{"compound": "B2 strontium sulfide", "system": "(111) surface, half a plane of Sr termination above S, from the bulk band edges", "method": "r2SCAN", "CBM depth below vacuum [eV]": 1.56}
{"compound": "ordered Hg0.75Cd0.25S", "space_group": "I-42m", "system": "Hg vacancy, Wyckoff 4d, x = 0, y = 0.5, z = 0.25, most favourable chemical potentials for this defect", "method": "r2SCAN+rVV10 with HSE06 band edges", "remark": "further charges may be stable", "E_f(q = +4, EF = E_VBM) [eV]": 0.35, "E_f(q = +2, EF = E_VBM) [eV]": 0.74, "E_f(q = 0, EF = E_VBM) [eV]": 1.53, "E_f(q = -2, EF = E_VBM) [eV]": 2.75}
{"compound": "manganese disilicide (MnSi2)", "space_group": "P4/mmm", "system": "(100) surface, half a plane of Si termination above Mn", "method": "r2SCAN", "surface formation energy [J m-2]": 1.90}
{"compound": "Ga2SbP", "space_group": "I-42d", "system": "Si on Ga's site", "method": "HSE06", "(+1/0) charge transition level above the VBM [eV]": 1.58, "(+1/0) charge transition level below the CBM [eV]": 0.01}
{"compound": "rhombohedral AgBiSe2", "space_group": "R-3m", "system": "Ag on Bi's site", "method": "r2SCAN with HSE06 band edges", "remark": "further charges may be stable", "(0/-1) charge transition level above the VBM [eV]": 0.00, "(0/-1) charge transition level below the CBM [eV]": 0.72, "(-1/-2) charge transition level above the VBM [eV]": 0.00, "(-1/-2) charge transition level below the CBM [eV]": 0.72}
{"compound": "L10 PtV", "system": "(001) surface, Pt termination above V", "method": "r2SCAN", "work function [eV]": 4.70}
{"compound": "zinc-blende gallium arsenide", "system": "(110) surface, GaAs termination above GaAs, from the bulk band edges", "method": "r2SCAN", "E_vac − E_VBM [eV]": 5.12, "measured": "ionisation energy 5.5 eV (zinc blende, single crystal, (110) face, cleaved in UHV)"}
{"compound": "Hf2NZr", "space_group": "Cmmm", "system": "(110) surface, half a plane of Zr termination above Hf", "method": "r2SCAN", "outward displacement of the outermost Zr atoms relative to the slab centre [Å]": -0.31}